First-principles data

compound; case; method; bond length averaged over the stretching bonds [Å]
α-cristobalite SiO2(101) surface with 4.9 single silanol groups per nm²; "band of the antisymmetric C-H stretch of CH3 bonded to N (the higher in wavenumber of 2 such; 5 modes per cell) at the reacting site before the step O-Mo(NMe2)3* → O-MoH(NMe2)2* + MeN=CH2 (earlier: Mo(NMe2)4 binds at O-H and loses NMe2 as HNMe2), computational cell 1.6 nm² in area"; PBEsol; 1.102